MgHfAgIn (space group P4mm, No. 99) | r2SCAN | mean Bader charge (Mg) 1.52 e | mean Bader charge (Hf) 1.02 e | mean Bader charge (Ag) -1.49 e | mean Bader charge (In) -1.05 e
Co2P2O7 (space group P21/c, No. 14) | r²SCAN+U | mean Bader charge (Co) 1.50 e | mean Bader charge (P) 3.91 e | mean Bader charge (O) -1.54 e
Mn3O4F2 (space group P-1, No. 2) | r²SCAN+U | mean Bader charge (Mn) 1.97 e | mean Bader charge (O) -1.10 e | mean Bader charge (F) -0.76 e
Sr3PdBi2 (space group Pnma, No. 62) | r²SCAN+rVV10 | mean Bader charge (Sr) 1.36 e | mean Bader charge (Pd) -0.96 e | mean Bader charge (Bi) -1.55 e
Sc3Rh2In (space group P4/mmm, No. 123) | r2SCAN | mean Bader charge (Sc) 1.51 e | mean Bader charge (Rh) -1.73 e | mean Bader charge (In) -1.08 e
Y3AuS (space group Pnma, No. 62) | r²SCAN+rVV10 | mean Bader charge (Y) 1.43 e | mean Bader charge (Au) -2.54 e | mean Bader charge (S) -1.74 e
K3Pt2S4 (space group Cmcm, No. 63) | r²SCAN+rVV10 | mean Bader charge (K) 0.82 e | mean Bader charge (Pt) 0.17 e | mean Bader charge (S) -0.70 e
hexagonal YGaO3 (space group P63cm) | r2SCAN | mean Bader charge (Y) 2.24 e | mean Bader charge (Ga) 1.94 e | mean Bader charge (O) -1.39 e
CaMg7Cu5 (space group Imm2, No. 44) | r2SCAN | mean Bader charge (Ca) 1.30 e | mean Bader charge (Mg) 1.27 e | mean Bader charge (Cu) -2.04 e
LaNiAgP2 (space group P4/nmm, No. 129) | r2SCAN | mean Bader charge (La) 1.65 e | mean Bader charge (Ni) -0.01 e | mean Bader charge (Ag) 0.04 e | mean Bader charge (P) -0.84 e
SrAgAl4 (space group Cmcm, No. 63) | r2SCAN | mean Bader charge (Sr) 1.24 e | mean Bader charge (Ag) -2.25 e | mean Bader charge (Al) 0.25 e
CaSeO4 (space group I41/a, No. 88) | r2SCAN | mean Bader charge (Ca) 1.69 e | mean Bader charge (Se) 3.02 e | mean Bader charge (O) -1.18 e